Computed values

In3 Na1 Rb2 Te6 in P-3m1 was studied in r²SCAN+rVV10, where its ρ equals 5.42 g/cm³, its E_compound − E_competing phases equals 99 meV per atom and its cohesive energy Ec equals 2.89 eV atom⁻¹.